Computed values

Calculations on MoWO6 (space group P4mm, tetragonal) with PET-OMat-S (machine-learned potential) (remark: doubtful: the cell and its end members may not have kept one structure) yield a mixing energy relative to WO3 and MoO3 in the P4/nmm structure of 8.452 meV per atom.